monoclinic ZrO2 (P21/c), interstitial H next to interstitial H, charge 0 / r2SCAN meta-GGA (remark: such values missed their lab check, which had only other elements) / initial-state Zr 3d core-level binding energy shift relative to the pristine crystal for an atom 4.3 Å from the defect center: -0.10 eV
ordered Hf0.5Zr0.5O2 (Pc, No. 7), fluorine–silicon complex (F_{O}–Si_{Hf}), polar orthorhombic phase, Hf and Zr in alternate (001) planes, charge -1, on the O site with 2 Hf at 2.13 to 2.25 Å and 2 Zr at 2.13 to 2.26 Å / r2SCAN meta-GGA (remark: such values missed their lab check, which had only other elements) / initial-state Zr 3d core-level binding energy shift relative to the pristine crystal for an atom 2.4 Å from the defect center: 0.09 eV / initial-state Zr 3d core-level binding energy shift relative to the pristine crystal for an atom 2.7 Å from the defect center: 0.00 eV / initial-state Zr 3d core-level binding energy shift relative to the pristine crystal for an atom 4.2 Å from the defect center: -0.37 eV / initial-state Zr 3d core-level binding energy shift relative to the pristine crystal for an atom 5.0 Å from the defect center: -0.28 eV